DFT results

- Ti3CN2 (P21/m, monoclinic): r²SCAN unit-cell parameter a 4.256 Å, b-axis lattice constant 4.256 Å, unit-cell parameter c 6.757 Å
- Ga4PdSc5 (P4/mmm, tetragonal), (110) facet, film thickness 9.4 Å: PBEsol work function φ 3.79 eV
- AlV8Ge2 (C2/m, monoclinic): r²SCAN Θ_D (elastic) 502.5 K
- tetra-auricupride (CuAu), titanium substituting for copper, substitution level 1/16: BEEF-vdW energy of substitution -0.57 eV
- Al2CoTeO8 (Cmmm, orthorhombic), (010) facet, film thickness 9.5 Å: PBEsol D(E) averaged from about 0.2 eV below to about 0.2 eV above E_F 0.279 states/eV per atom, spin polarization around the Fermi energy -98.69 %, highest spin moment of any atom 0.799 μB
- Pt2CaB2C (I4/mmm, tetragonal), neutral platinum-on-boron antisite, 30-atom supercell, elemental reference states: HSE06 (remark: doubtful: it includes the strain energy of another functional's geometry) energy of formation 2.91 eV
- TiPd (P4/mmm), (110) surface, 15.8 Å film: HISS (remark: doubtful: it includes the strain energy of another functional's geometry) surface energy γ 1.94 J/m2
- HgMnRb2Cl6 (R-3, rhombohedral), (11-20) facet, film thickness 10.9 Å: HSE06 (remark: not the ground state) theoretical energy band gap 3.38 eV
- Al2CoFe (Fm-3m, cubic), (110) facet, film thickness 6.0 Å: HISS theoretical energy band gap 0.00 eV
- dinickel germanide (P63/mmc, hexagonal), tin substituting for germanium, substitution level 1/12: r²SCAN unit-cell parameter a 4.004 Å, unit-cell parameter c 5.050 Å, average bond length at the dopant site (11 nearest neighbors) 2.588 Å, relative change in mean atomic volume 1.566 %
- Y2H2ClI3 (P3m1, trigonal), bromine substituting for chlorine, substitution level 1/4: HSE03 theoretical largest gap near E_F 3.695 eV, theoretical highest occupied to lowest unoccupied eigenvalue gap 3.695 eV
- Sc5GaTe4 (I4/m): r²SCAN D(E) averaged from about 0.4 eV below to about 0.4 eV above E_F 0.497 states/eV per atom
- AlNbO4 (C2/c), neutral Nb-on-Al antisite, 24-atom cell, from the pure elements: MS1 (remark: doubtful: it includes the strain energy of another functional's geometry) energy of formation 2.96 eV
- AgPdLa2Ge2 (P-6m2, hexagonal), (11-20) facet, film thickness 11.0 Å: WC theoretical energy band gap 0.00 eV
- FeMnB3 (Cmcm, orthorhombic): PBEsol+DMFT largest local d moment surviving at long times in the paramagnet 1.454 μB, largest instantaneous d-shell magnetic moment 2.296 μB
- Mg2Cd3Se2Te3 (I-4m2), (100) surface, 6.7 Å film: optPBE-vdW theoretical energy band gap 1.54 eV
- AlPt3Y2Si4 (P-4m2, tetragonal): optB86b-vdW (remark: doubtful) D(E) averaged from about 0.4 eV below to about 0.4 eV above E_F 0.276 states/eV per atom
- Al3CuRh4 (Pmmm, orthorhombic), cobalt substituting for rhodium (next to 8 Al and 6 Rh), substitution level 1/16: PET-OMat-S (machine-learned potential) energy of substitution 1.14 eV
- Hf2NbVN4 (Cm): SOGGA theoretical energy band gap 0.00 eV
- CoPdNi4B2 (Pm): HSE06 total magnetic moment per atom 0.34 μB per atom
- ordered In0.2Ga0.6Al0.2Sb (Cm, monoclinic), (010) facet, film thickness 8.8 Å: BLYP theoretical energy band gap 0.76 eV
- Sn7CdO8 (P4mm, tetragonal), lithium substituting for tin (site 1 of 7), substitution level 1/14: r²SCAN+rVV10 energy of substitution -0.99 eV
- ordered Hf0.875Ti0.125C (C2/m, monoclinic), neutral titanium-on-hafnium antisite (site 1 of 4), 32-atom supercell, elemental reference states: r²SCAN+SOC (remark: doubtful: it includes the strain energy of another functional's geometry) energy of formation 0.51 eV
- Pt7ZrGe2 (I4/mmm, tetragonal): rev-vdW-DF2 D(E) averaged from about 0.2 eV below to about 0.2 eV above E_F 0.265 states/eV per atom
- ordered Hf0.25Zr0.5Ti0.25Se2 (P3m1, trigonal), chlorine substituting for selenium (site 7 of 8), substitution level 1/32: rev-vdW-DF2 (remark: doubtful: it includes the strain energy of another functional's geometry) energy of substitution -0.58 eV
- SnGe4Se2Te3 (R3m), (11-20) surface, 6.2 Å film: HSE12 (remark: doubtful: the cell's symmetry or starting geometry may have kept it from a lower structure) electron affinity 4.09 eV
- Fe2BaSi2 (I4/mmm, tetragonal), (100) facet, film thickness 8.1 Å: HSE06 (remark: doubtful: it includes the strain energy of another functional's geometry) surface energy γ -0.41 J/m2
- ordered Na2.5Li0.5BiO4 (Cmmm, orthorhombic): PBEsol (remark: doubtful: it relaxed to a cell whose proportions differ from the given one's by over 8%) mean atomic volume 12.9 Å^3/atom
- Pt7Ba3B2 (C2/m, monoclinic), neutral platinum-site vacancy (13-fold site), 36-atom supercell, elemental reference states: PBEsol energy of formation 2.05 eV
- ordered Ga0.5Al0.5P (P21/m, monoclinic), (001) facet, film thickness 6.4 Å: HISS VBM depth below vacuum 6.35 eV
- ZrBi2SrO6 (R3, rhombohedral), germanium substituting for bismuth (site 2 of 2), substitution level 1/8: HSE06 (remark: doubtful: the result may have an error that comes from the set-up or the analysis) average bond length at the dopant site (6 nearest neighbors) 2.492 Å
- CuZr4Se4S4 (F-43m, cubic): LDA D(E) averaged from about 0.4 eV below to about 0.4 eV above E_F 0.315 states/eV per atom